First-principles data

Within G0W0 from r2SCAN (with r2SCAN's spin-orbit coupling added), rhombohedral Bi2Se3 (R-3c) is found to have a calculated smallest direct gap from G0W0 with spin-orbit coupling of 0.73 eV and a calculated Eg,dir − Eg (G0W0+SOC) of 0.07 eV.
Within G0W0 from r2SCAN (with r2SCAN's spin-orbit coupling added), tetragonal SnHg2S4 (P-42m) is found to have a calculated smallest direct gap from G0W0 with spin-orbit coupling of 1.77 eV and a calculated Eg,dir − Eg (G0W0+SOC) of 0.00 eV.
cubic Mg2SiO4 (Fd-3m) was studied in G0W0 from r2SCAN, where its calculated smallest direct gap from G0W0 with spin-orbit coupling equals 8.66 eV and its calculated Eg,dir − Eg (G0W0+SOC) equals 0.02 eV.
monoclinic Al2BeSiN4 (Pc) was studied in G0W0 from r2SCAN, where its calculated smallest direct gap from G0W0 with spin-orbit coupling equals 7.29 eV and its calculated Eg,dir − Eg (G0W0+SOC) equals 0.00 eV.
BiVO4 (C2/c) was studied in G0W0 from r2SCAN (with r2SCAN's spin-orbit coupling added), where its calculated smallest direct gap from G0W0 with spin-orbit coupling equals 3.21 eV and its calculated Eg,dir − Eg (G0W0+SOC) equals 0.00 eV.
AgSbF8 (P-1) was studied in G0W0 from r2SCAN (with r2SCAN's spin-orbit coupling added), where its calculated smallest direct gap from G0W0 with spin-orbit coupling equals 4.33 eV and its calculated Eg,dir − Eg (G0W0+SOC) equals 0.00 eV.
Within G0W0 from r2SCAN (with r2SCAN's spin-orbit coupling added), triclinic W9Se13S17 (P1) is found to have a calculated smallest direct gap from G0W0 with spin-orbit coupling of 2.14 eV and a calculated Eg,dir − Eg (G0W0+SOC) of 0.04 eV.
Mg3Be4ON4 (R-3m) was studied in G0W0 from r2SCAN, where its calculated smallest direct gap from G0W0 with spin-orbit coupling equals 6.67 eV and its calculated Eg,dir − Eg (G0W0+SOC) equals 0.35 eV.
AgTaS3 (Cc) was studied in G0W0 from r2SCAN (with r2SCAN's spin-orbit coupling added), where its calculated smallest direct gap from G0W0 with spin-orbit coupling equals 1.76 eV and its calculated Eg,dir − Eg (G0W0+SOC) equals 0.27 eV.
trigonal Cd4Hg3Te6I2 (P3m1) was studied in G0W0 from r2SCAN (with r2SCAN's spin-orbit coupling added), where its calculated smallest direct gap from G0W0 with spin-orbit coupling equals 1.45 eV and its calculated Eg,dir − Eg (G0W0+SOC) equals 0.00 eV.
Tl4Sb4TeS7 (P1) was studied in G0W0 from r2SCAN (with r2SCAN's spin-orbit coupling added), where its calculated smallest direct gap from G0W0 with spin-orbit coupling equals 0.75 eV and its calculated Eg,dir − Eg (G0W0+SOC) equals 0.03 eV.